First-principles data

r²SCAN on HSE06 geometries predicts that B on Al's site next to Si on Al's site in wurtzite AlN in P63mc (charge 0, spin 1/2, about C1 symmetry, nucleus: Al with 4 N at 1.88 to 1.93 Å, 2.48 Å from the atom with the most spin) (remark: the isotropic part lacks core polarization) has an a_iso(²⁷Al) of -12.1 MHz and a b(²⁷Al) = (A_∥ − A_iso)/2 of 5.49 MHz.

HSE06 on r²SCAN geometries gives an O atom (neighbours Ga at 1.77 Å (which has 4 O), Ga at 1.83 Å (4 O), Ga at 2.19 Å (6 O); 3.29 Å from the defect) at an O vacancy holding one H (charge +1; as H on metal; the missing O was bonded to 3 Ga; nearest metals Ga at 1.7 Å, Ga at 1.9 Å, Ga at 2.8 Å, Ga at 2.9 Å and Ga at 3.2 Å) in amorphous Ga2O3 (remark: such values missed their lab check; a learned potential made the glass) a ¹⁷O QCC (C_Q) of 5.52 MHz and a quadrupole asymmetry parameter η of 0.79.

r2SCAN gives Ge on Ga's site next to Mn on Ga's site in wurtzite GaN in P63mc (net spin 4 μB at charge +1 and 5 μB at charge 0) (remark: such values missed their lab check) a luminescence band width at 0 K for capture of an electron by the defect with charge +1 of 0.46 eV.

r²SCAN + harmonic transition-state theory gives sulfur diffusing interstitially in tungsten mononitride (WN) in Pm-3m, no. 221 (S on the N sublattice in equilibrium, displaced N ejected, ambient 1 bar of S2, dilute-limit, compound formation neglected) (remark: not checked against measurements; the lowest interstitial has a host atom off its site, which may take a high barrier to reach; in the undisturbed crystal it would dissolve less, bind to vacancies more strongly and perhaps move faster; one saddle of the network is mostly a move of host atoms, with an assumed prefactor; a lower path may have been missed) a log10 P (permeability in atoms/m/s, T = 100 °C) of -78.1, a log10 P (permeability in atoms/m/s, T = 400 °C) of -35.6 and a log10 P (permeability in atoms/m/s, T = 800 °C) of -15.8.

TASK on r²SCAN+rVV10 geometries predicts that an MFM capacitor at V = 0 (film: Pca21 Hf0.5Zr0.5O2 (001), both electrodes: TaN (111) with Ta termination) (8 cation planes thick, ordered alloy, rock-salt TaN strained to fit the film, abrupt single-domain model, polarization counted from cubic fluorite, with 1/2 O removed and 1/2 N added for each outermost cation at its top interface, polarized toward the top interface) (remark: not checked against measurements; an electrode reconstructed; a band edge is near the Fermi level in r2SCAN+rVV10, so carriers may spill into the film) has an out-of-plane electric field E_z inside the film (negative if antiparallel to P) of -6.0 MV/cm.

r²SCAN+rVV10 gives Ca,W co-doped antipolar orthorhombic Pbca HfO2 with 6.25% Ca and 6.25% W on the cation sites (relaxed lattice parameters and positions (zero stress), one Hf28Ca2W2O64 SQS, no configurational averaging) (remark: not checked against measurements) an energy difference from the polar Pca2_1 phase, E − E(Pca2_1) of -17.6 meV per formula unit.

r²SCAN+rVV10 gives Pca2₁ HfO2 with 3.12% Mg on cation sites, compensated by vacancies on 1.56% of O sites (+2% biaxially strained (001) film, disorder represented by a single Hf31MgO63 SQS, concerted polarization flip via Pbcm as the oxygens pass between cations from one side of their plane to the other) (remark: not checked against measurements) a switching barrier E_b of 164.4 meV per formula unit, an energy of the polarization-reversed state with respect to the starting state, for a fixed dopant arrangement of 0.0 meV per formula unit and a P_s along c (ΔP/2) of 69.7 μC/cm².

HSE06 predicts that interstitial H near the interface of amorphous SiO2 on β-Ga2O3(010) (0.0 Å into the β-Ga2O3 from interface 2, bonded to 1 O at charge +1, bonded to 1 Ga at charge -1) (remark: one site in one model) has a net spin magnetic moment in charge state -1 of 0.00 μB, a closest-neighbor bond length of the H atom, to Ga, charge state -1 of 1.535 angstrom and an IAO charge on the hydrogen atom (q = -1) of -0.12 e.

r2SCAN predicts that an O atom (neighbours Zn at 1.98 Å (which has 4 O), Zn at 1.98 Å (3 O), Zn at 2.08 Å (6 O), In at 2.23 Å (6 O); 2.5 Å from the defect) at an O vacancy holding one H (charge -1; as H on metal; the missing O was bonded to 1 In and 3 Zn; nearest metals Zn at 2.2 Å, Zn at 2.2 Å, Zn at 2.2 Å, In at 2.3 Å and Zn at 2.7 Å) in amorphous In-Zn mixed oxide with a molar In-to-Zn ratio of 1:1 (remark: such values missed their lab check; a learned potential made the glass; it may ionize in a larger cell; metals trap two of the electrons, and in HSE06 such forms are almost never as stable as charge +1) has a ¹⁷O QCC (C_Q) of 2.87 MHz and a quadrupole asymmetry parameter η of 0.74.

r2SCAN gives the F_O-F_O complex in cubic scandium(III) oxide (in the q = 0 charge state) an atoms-in-molecules (AIM) charge of one oxygen atom 4.0 Å from the defect's center of -1.38 e, an atoms-in-molecules (AIM) charge of one oxygen atom 4.1 Å from the defect's center of -1.40 e, an atoms-in-molecules (AIM) charge of one oxygen atom 4.5 Å from the defect's center of -1.38 e and an atoms-in-molecules (AIM) charge of one scandium atom 4.8 Å from the defect's center of 2.07 e.

RPBE predicts that H diffusion along the Σ5 (001) twist grain boundary in fcc Rh (remark: the same calculation in r2SCAN missed its lab check) has an activation energy for diffusion along [310] (including any defect formation energy) of 0.23 eV, an activation energy for diffusion along [-130] (including any defect formation energy) of 0.23 eV, a minimum activation energy over directions, referenced to bulk diffusion of -0.14 eV and a Q_gb − Q_v + E_seg (minimum over directions, E_seg < 0 for segregation) of -0.37 eV.

rev-vdW-DF2 predicts that the dissociation of adsorbed Si2H6 into adsorbed SiH3SiH2 and H on Co/Si-terminated CoSi(100) at a preadsorbed Si coverage of 13.7 nm⁻² (simulation cell of 1.17 nm² in the surface plane) (remark: this method missed its lab check on clean surfaces' barriers) has an activation barrier relative to the adsorbed reactant of 0.49 eV, a reverse barrier referenced to the products adsorbed separately of 1.55 eV and a TS energy vs. gas-phase reactant of 0.08 eV.

RPBE on rescaled r²SCAN geometries gives one additional S atom incorporated in an amorphous Ti35Si22N43 matrix (mean across models, occupation ½ of the energetically most favourable site, ideal triplet S2 gas) (remark: not checked against measurements; a site's energy may be too low, if the glass itself settled; a most stable site has a host atom moved to another place, and a lower one may have been missed; the glass itself settled at a site, which makes this unsure; a learned potential made the glass) a log₁₀(p/bar) of the gas at 25 °C of -47.0, a log₁₀(p/bar) of the gas at 100 °C of -35.6 and a log₁₀(p/bar) of the gas at 400 °C of -15.5.

PBEsol at r²SCAN's lattice gives the F_O-H_i complex in polar orthorhombic hafnium dioxide in Pca2_1, no. 29 (charge -2, at a 3-fold site of O, C1 symmetry, local vibrational mode: the 3rd highest of 3) a vibrational wavenumber in the harmonic approximation using a cell with 96 sites and a single k point of 834 cm-1.

ωB97M-V/SMD//B3LYP-D4 gives Ta-O scission by HOAc (aqueous, Ta2O5 modeled as the cluster TaO(OH)2-OTaO(OH)2) (3 additional explicit H₂O, etchant at 1 mol L⁻¹, path starting with binding of the new group at the metal center) (remark: this method missed its lab check; includes the metal's uptake of water; the metal may hold too few waters; forms with a further bridge, which can be much lower, were left out) a fourth transition-state free energy with respect to infinitely separated reactants (tantalum–oxygen bond cleavage, 25 °C) of -51.7 kJ/mol and a G(product complex) − G(separated reactants) at 25 °C of -69.0 kJ/mol.

r²SCAN ΔSCF on HSE06 geometries gives a Hf atom (bonded to 7 O at 2.04 to 2.33 Å; 3.3 Å from the defect's centre; 0.2 Å into the amorphous HfO2 from the interface) at interstitial O (charge 0; 2.2 Å into the amorphous SiO2 from the interface) in a stack of amorphous HfO2 film on amorphous SiO2 (remark: atoms' shifts narrowly missed their lab check; one small model of the interface; the frozen core made Hf's shifts 21% too large in test molecules) a Hf 4f binding energy shift relative to the average inside the defect-free amorphous HfO2 of 0.84 eV.